{"compound": "InGaZnO₄ (amorphous, quench rate = 3 K/ps)", "system": "O atom (bonded to 1 In, 2 Ga and 1 Zn; 2.90 Å from the defect) at an O vacancy (charge +2; the missing O was bonded to 1 In, 1 Ga and 1 Zn; nearest metals Zn at 2.3 Å, Zn at 2.8 Å, Ga at 3.0 Å, Ga at 3.0 Å and In at 3.2 Å)", "method": "HSE06 on r²SCAN geometries", "remark": "such values missed their lab check; a learned potential made the glass; the sign means little, as η is near 1", "¹⁷O quadrupolar coupling constant C_Q [MHz]": -2.89}